Computed values

At the HSE06 on r2SCAN+rVV10 geometries level, a bilayer of WSSe (S-W-Se from the bottom) on MoSSe (Se-Mo-S from the bottom) in AbA BcB stacking (sites lettered from the bottom, anions in capitals, strained to a common lattice) (remark: not checked against measurements) shows a valence band maximum at the Γ point with respect to the top-surface vacuum level of -5.033 eV, a VBM weight on layer 1 from the bottom of 40 %, a VBM weight on layer 2 from the bottom of 60 %, a CB edge position (K point) vs. top vacuum level of -3.700 eV, a projected weight of the lowest-energy conduction band state on layer 1 from the bottom of 100 % and a projected weight of the lowest-energy conduction band state on layer 2 from the bottom of 0.00 %. At the LAK on r2SCAN geometries level, an O atom (bonded to 2 In and 2 Zn; 3.70 Å from the defect) at an O vacancy holding one H (charge +1; as H on metal; the missing O was bonded to 3 In and 1 Zn; nearest metals In at 1.9 Å, Zn at 2.0 Å, In at 2.5 Å, In at 3.1 Å and Zn at 3.5 Å) in amorphous multicomponent oxide with In, Ga and Zn cations in a mole ratio of 4:2:3 (remark: such values missed their lab check; a learned potential made the glass; the sign means little, as η is near 1) shows a nuclear quadrupole coupling constant C_Q of ¹⁷O of 2.61 MHz. According to PBE0-D3(BJ)//ωB97X-D3(BJ), the gas-phase dissociative electron attachment e⁻ + GeMe3(OH) → GeMe3⁻ + OH (remark: not checked against measurements) has a thermochemical reaction threshold ΔE(0 K) of 3.30 eV. At the DFT-HSE06 level, substitutional Mg on the W site in freestanding 2H-WS2 monolayer (remark: such sites, shapes and spins missed their lab check) shows a nearest-neighbour Mg–S distance in charge state -1 of 2.50 angstrom, a Mg Bader charge, charge state -1 of 1.68 e, a nearest-neighbour Mg–S distance in charge state -2 of 2.49 angstrom and a Mg Bader charge, charge state -2 of 1.69 e. At the ωB97M-V/SMD//B3LYP-D4 level, the reaction of HF with Si(OH)3(SiH3) in water to give SiF(OH)3 and SiH4 (undissociated molecules at 1 mol/L in pure water, no explicit solvent) (remark: checked against only a few measurements; the continuum hydrates HF too weakly) shows a change in Gibbs energy on reaction at 25 °C of -163.8 kJ/mol and an electronic energy difference ΔEel (products minus reactants) of -155.5 kJ/mol. At the rev-vdW-DF2//r2SCAN+rVV10 level, atomic H adsorbed on hydroxylated tetragonal SrTiO3(001), SrO-ended, with 3.3 OH that bridge two Sr and 3.3 lattice OH per nm² (coverage 0.83 per nm²) (remark: not checked against measurements; a self-trapped state could be lower; the gap nearly closes, so it's sensitive to the cell and method; the real surface's reconstruction is left out; the surface is metastable, as it has a lower form) shows an adsorption energy E_ads (negative = exothermic) of -2.70 eV and an adsorption energy E_ads, with ½ E(H2) as the adsorbate reference of -0.27 eV. At the DFT-HSE06 level, substitutional W on the Zr site in freestanding 1T-ZrS2 monolayer (remark: such values missed their lab check) shows a (2+/+) double donor level above the valence band of 0.48 eV, a (2+/+) double donor level below the conduction band of 1.57 eV, an ε(+2/+1) − E_vac of -6.62 eV, a (+/0) donor level above the valence band of 0.93 eV, a (+/0) donor level below the conduction band of 1.12 eV and an ε(+1/0) − E_vac of -6.18 eV. At the rev-vdW-DF2//r2SCAN+rVV10 level, the reaction In* + Hhfac(g) → In(hfac)* + H* (on O) at a top In atom (originally bonded to 5 O) on clean In2O3(111) slab with the bixbyite structure (1.78 nm² cell) (remark: not checked against measurements; a state may be metastable) shows a reaction energy for uptake of the ligand of -1.76 eV. According to rev-vdW-DF2, an adlayer of Cp on Ni-terminated δ-Ni2Si(100) (axes b < a < c) (1.05 nm² cell) (remark: not checked against measurements; at best metastable in rev-vdW-DF2; a forced packing, past saturation) has an average formation energy per adsorbate with respect to CH4 and H2 gases, 4.8 adsorbates/nm² of 5.81 eV. According to r2SCAN+rVV10, the reaction O-MoCl4* + AlMe3 → O-MoMeCl3* + AlMe2Cl (ligand swap with a co-reactant; following O-H* + MoCl5 → O-MoCl4* + HCl; the grafted Mo is bonded to one O of the surface) on alpha-cristobalite SiO2 (101) surface, single silanol coverage 4.9 /nm² (1.63 nm² cell) (remark: not checked against measurements; no saddle was found; the barrier from the intact adsorbed state is unknown) has a barrier height with respect to the start of the path of 0.00 eV and an overall energy barrier including desorption (largest rise from any state to a later one) of 0.26 eV. According to DFT-r2SCAN, H interstitial at the As-core 30° Shockley partial dislocation in As1 Ga1 (F-43m) (Burgers vector 1/6⟨112⟩, line along ⟨110⟩, glide plane (111), core structure: glide set, with its core atoms paired along the line, one defect per 16.0 Å of line) (remark: this method missed its lab check in Si; includes the potential of a charged line, which depends on the cell) has a defect–dislocation interaction energy, attraction counted as positive, Fermi energy 0.1 eV above the valence band edge of 0.65 eV and a defect–dislocation interaction energy, attraction counted as positive, Fermi energy 0.65 eV above the valence band edge of 1.75 eV. According to B3LYP-D4/C-PCM with no outer waters, [Cu(NH2OH)(H2O)3]⁺ in aqueous solution (roughly seesaw, singlet, ligand bound by 1 amine N, protonated at O on N; ligand, in any protonation state: hydroxylamine) has a Cu–N(amine) distance of 1.977 angstrom, a shortest bond distance between copper and an aqua ligand of 2.006 angstrom and a maximum Cu–O(water) bond length of 2.553 angstrom.